crystal & space group & method & result \\
\hline
KZrS$_2$ & R$\bar{3}$m, no. 166 & DFT (r2SCAN) & maximum ρλ over the transport axes 222 ×10⁻¹⁶ Ω m² \\
Ca$_2$CuRuO$_6$ & P2$_1$/c, no. 14 & r2SCAN+U & Ru–O nearest-neighbor distance 1.93 Å; Cu–O nearest-neighbor distance 1.99 Å; Ca–O nearest-neighbor distance 2.30 Å \\
Sr2Rh3As2 & C2/m & DFT (r2SCAN) & reflectivity at 450 nm 43 %; reflectivity at 550 nm 45 %; reflectivity at 633 nm 48 %; reflectivity at 650 nm 49 % \\
BaMn$_3$(BO$_3$)$_4$ & R32, no. 155 & r2SCAN+U & maximum ρλ over the transport axes 129 ×10⁻¹⁶ Ω m²; charge-current spin polarization P$_j$ 100 % \\
NH4NaPO3F·H2O & Pc & r2SCAN+rVV10 & stiffness coefficient c$_{11}$ 55.5 GPa; stiffness coefficient c$_{12}$ 27.2 GPa; stiffness coefficient c$_{13}$ 26.2 GPa; stiffness coefficient c$_{22}$ 54.8 GPa; stiffness coefficient c$_{23}$ 20.5 GPa; stiffness coefficient c$_{33}$ 68.9 GPa \\
NbOIBrCl & C2 & r2SCAN+rVV10 shifted to the HSE06 gap & calculated onset–gap separation (E$_{onset}$ − E$_{gap}$) 0.10 eV; lowest photon energy with direct absorption coefficient α$_{dir}$ ≥ 10 μm⁻¹ 2.67 eV; coefficient of direct absorption for 589 nm light 0.00 per μm; limiting efficiency of a 0.5-micrometre-thick solar cell based on the direct absorption spectrum 17.9 % \\
Ir$_3$PtGa$_4$ & P4/mmm, no. 123 & DFT (r2SCAN) & formation enthalpy -0.46 eV atom⁻¹ \\
ScHfAl$_6$ & P4/mmm, no. 123 & DFT (r2SCAN) & CIELAB lightness L* 79; CIELAB a* -5; b* (CIELAB color) -2; colour coordinate C* (CIELAB) 5 \\
Ba$_4$Ir$_3$O$_{10}$ & P2$_1$/c, no. 14 & DFT (r2SCAN) & calculated energy gap for the semiconducting spin direction 0.71 eV \\
Hf$_3$Si & I4/mmm, no. 139 & DFT (r2SCAN) & formation enthalpy -0.27 eV atom⁻¹ \\
Hg$_3$Te$_2$IBr & C2/m, no. 12 & r2SCAN+rVV10 & bulk modulus 23 GPa \\
LaCo$_3$Zn$_2$ & P6/mmm, no. 191 & DFT (r2SCAN) & La atomic magnetic moment μ(La) -0.17 μ_B; Co atomic magnetic moment μ(Co) 1.71 μ_B \\
FrAuTl$_2$ & Cmcm, no. 63 & DFT (r2SCAN) & ⟨V$_{Bader}$⟩(Fr) 44.0 Å^3; ⟨V$_{Bader}$⟩(Au) 29.9 Å^3; ⟨V$_{Bader}$⟩(Tl) 34.2 Å^3 \\
Mn2MoAl & P4/mmm & DFT (r2SCAN) & wavelength of the dip in R(λ) 660 nm; reflectance at the dip 47 % \\
WPd$_8$ & I4/mmm, no. 139 & DFT (r2SCAN) & plasma frequency 4.48 eV; v$_F$,rms 4.16 ×10⁵ m/s; ρ$_{0λ}$ product 11.8 ×10⁻¹⁶ Ω m²; minimum plasma frequency 4.29 eV; highest plasma frequency ω$_p$ in any direction 4.58 eV; ρλ product along the best axis 11.7 ×10⁻¹⁶ Ω m² \\
Y$_3$Pt$_{12}$Sb & P4/mmm, no. 123 & DFT (r2SCAN) & number of electrons in occupied 4d states per Y atom 2.2; mean energy of the filled yttrium 4d states measured from the Fermi level -3.42 eV; number of electrons in occupied 5d states per Pt atom 9.0; mean energy of the filled platinum 5d states measured from the Fermi level -3.14 eV; number of electrons in occupied 5s states per Sb atom 1.7; mean energy of the filled antimony 5s states measured from the Fermi level -10.26 eV \\